Simulation summary

Q: What does r2SCAN + harmonic transition-state theory give for interstitial boron diffusion in Ru₂Al₃ in #139 (in the fastest direction, within the (001) plane) (remark: not checked against measurements)?
A: The log₁₀ D (D in m²/s) at 100 °C is -30.7, the log₁₀ D (D in m²/s) at 400 °C is -19.7, the log₁₀ D (D in m²/s) at 800 °C is -14.7, the activation energy for diffusion from the Arrhenius slope at 400 °C is 1.82 eV and the log10 D0 (D0 in m²/s, T = 400 °C) is -6.1.

Q: What does transition-state theory on r2SCAN+rVV10 give for the etch step *OH + *OH → *O + H2O(g) (H2O forming from OH and a neighbouring OH; once the site has reacted with 2 HF) on bare rutile GeO₂(110) slab (1.07 nm² cell) (remark: not checked against measurements; sensitive to the slab's thickness; the initial surface may have a lower form; the products lie above the transition state)?
A: The log10 of the barrier-crossing rate constant in s⁻¹ at 25 °C is -21.7, the log10 of the barrier-crossing rate constant in s⁻¹ at 250 °C is -6.6 and the log10 of the barrier-crossing rate constant in s⁻¹ at 600 °C is 1.5.

Task: estimate the r2SCAN ΔSCF on r2SCAN+rVV10 geometries result for a surface O atom (bonded to 4 La; 3.4 Å below the adsorbate-free surface's top heavy atom) beside reacted SiCl4 (split into Cl3Si (on O) and Cl (on La)) on hydroxyl-terminated hexagonal La₂O₃(0001) with a surface OH density of 10.0 nm⁻² (coverage 0.83 per nm²) (remark: its lab check passed, but had no case like this; one of several forms of this termination; the surface is metastable, as it has a lower form; the substrate's O line converged slowly; other products may be lower).
Answer: initial-state O 1s chemical shift referenced to the substrate signal -0.27 eV

Task: estimate the r2SCAN on PBEsol geometries result for randomly distributed As_Ir substitutional defects in Ir in #225 (2.9 per 100 lattice sites).
Answer: approximate relative contribution of iridium to the PDOS at EF 99 % and approximate relative contribution of arsenic to the PDOS at EF 1 %

Q: What does DFT-PBEsol give for Ca/Ti co-doped zinc-blende Al₀.₆₇Sc₀.₃₃N (4.17% Ca and 4.17% Ti, as fractions of cation sites) (stress-free, one quasi-random Al28Sc16Ti2Ca2N48 cell) (remark: not checked against measurements)?
A: The lattice parameter a is 4.573 Å.

Q: What does G0W0@ωB97X-D3(BJ)//ωB97X-D3(BJ) give for gaseous Co(CO)4 (name: tetracarbonylcobalt) (remark: not checked against measurements)?
A: The binding energy of the occupied level numbered 13 from the HOMO, degenerate sets counted once is 19.6 eV and the binding energy of the occupied level numbered 14 from the HOMO, degenerate sets counted once is 35.2 eV.

Q: What does PBEsol ΔSCF on r2SCAN+rVV10 geometries give for a Si atom (bonded to 3 H and Si; 2.1 Å above the adsorbate-free surface's top heavy atom) of intact adsorbed Si2H6 on pristine (0001) facet of β-phase Si₃N₄ (coverage 0.67 per nm²) (remark: its lab check passed, but had no case like this; the surface is metastable, as it has a lower form; at best metastable, as a reacted form is lower)?
A: The binding energy Eb of the silicon 2p3/2 level with respect to the vacuum level of the surface without adsorbates (calibrated to one measured line) is 106.64 eV and the Si 2p3/2 binding energy shift relative to the substrate peak is -0.08 eV.

Task: estimate the r2SCAN ΔSCF on r2SCAN+rVV10 geometries result for a C atom (bonded to 2 H and 2 C; one of 2 alike) of intact adsorbed BuPO3H2 on Ru(0001)-(2×2) with 0.25 ML of O in hcp sites (coverage 0.57 per nm²) (remark: its lab check passed, but had no case like this).
Answer: C 1s core-level binding energy (CLBE, Fermi-level reference, aligned to one measured peak) 284.38 eV

Q: What does ωB97M-V/SMD//B3LYP-D4 give for the Si(OSiH₃)F₂-OSiH₃ SiO₂ cluster at the third intermediate of aqueous F⁻ cleavage of its Si-O bond (6 further explicit waters, etchant at 1 mol/L, associative path; at this point: adduct)?
A: The Si-O Wiberg bond order (bond to the leaving group) is 0.54, the IAO-derived charge of the silicon center is 1.91 e and the leaving O atom charge (IAO) is -1.01 e.

Task: estimate the ωB97M-V/SMD//B3LYP-D4 result for the second transition state in the aqueous oxidation of the Ge-Ge bond of GeH(GeH3)(OH)-GeH3 (a cluster model of germanium) by H2SO5 (3 further explicit waters, etchant at 1 mol/L, its parts already together, multistep oxidation; at this point: H transfer).
Answer: bond order (Wiberg) of the Ge–Ge linkage to the departing fragment 0.96, IAO-derived charge of the germanium center 0.51 e and leaving Ge atom charge (IAO) 0.29 e

Q: What does r2SCAN with semicore states give for an O atom (bonded to 3 In and 1 Zn at 1.99 to 2.33 Å) in amorphous In-Zn-O with In:Zn = 2:1 (defect-free, quenched sample 7) (remark: such values missed their lab check; a learned potential made the glass)?
A: The ¹⁷O quadrupole coupling C_Q (eQV_zz/h) is -2.92 MHz.

Q: What does optB88-vdW//rev-vdW-DF2 give for the reaction Ti(N(CH3)2)2Cl2* → Ti(CH3NCH2)(N(CH3)2)Cl2* + H* on Al-terminated γ-TiAl(110) precovered with 3.7 N(CH3)2 per nm² (1.37 nm² cell) (remark: the same calculation in rev-vdW-DF2 missed its lab check on clean surfaces' barriers; the program warned about an electronic state; no saddle was found on the path)?
A: The activation energy along the proposed path, from the adsorbed reactant is 1.62 eV and the Ea,app along the proposed path (gas-phase reactant as reference) is 0.78 eV.

Q: What does r2SCAN+rVV10 give for a surface O atom (bonded to 3 Hf; 3.2 Å below the adsorbate-free surface's top heavy atom; one of 2 alike) beside intact adsorbed Sn(NMe2)4 on surface-fluorinated (-111)-oriented monoclinic HfO₂ (fluorine areal density 18.3 nm⁻²) (coverage 0.76 per nm²) (remark: the surface is metastable, as it has a lower form; a bond of the surface opens)?
A: The d_min(O–Hf) is 2.03 Å and the max. O-Hf bond distance is 2.09 Å.

Q: What does harmonic transition-state theory on optB88-vdW//rev-vdW-DF2 give for the surface step Al(CH₃)₃F* → Al(CH₃)₂F* + CH₃* on Al-terminated ZrAl₃(110) with the D0₂₃ structure (remark: the same calculation in rev-vdW-DF2 missed its lab check on barriers; no saddle was found on the path)?
A: The log10 of the forward rate coefficient in s⁻¹ at 200 °C is 10.4, the log10 of the forward rate coefficient in s⁻¹ at 300 °C is 10.9, the log10 of the forward rate coefficient in s⁻¹ at 400 °C is 11.3 and the 300 °C reverse rate constant per site at unit coverages, log10(k/s⁻¹) is 7.5.

Q: What does LAK on r2SCAN geometries give for a Ga atom (bonded to 4 O; 1.98 Å from the defect) at an O vacancy (charge +2; the missing O was bonded to 2 Ga and 1 Zn; nearest metals Ga at 2.0 Å, Zn at 2.1 Å, Zn at 2.7 Å, Ga at 3.2 Å and Ga at 3.2 Å) in a-InGaZnO (In:Ga:Zn = 2:3:1) (remark: such values missed their lab check; a learned potential made the glass; includes a lasting rearrangement of the glass; the sign means little, as η is near 1)?
A: The C_Q (e²qQ/h) of ⁷¹Ga is -17.7 MHz.

Task: estimate the PBEsol ΔSCF on r2SCAN geometries result for a carbon-on-silicon antisite defect paired with an aluminum-for-silicon substitution (C_{Si}–Al_{Si}) in 4H-SiC (4H polytype, charge -1, on the Si site with 4 C at 1.88 to 1.89 Å, atom: C with 3 Si at 1.84 to 1.85 Å and 1 Al at 1.97 Å, 2.0 Å from the defect) (remark: such values missed their lab check).
Answer: C 1s binding energy shift with respect to the corresponding site in the pristine bulk -1.06 eV and ΔEB(C 1s) relative to the perfect-crystal C site average -1.09 eV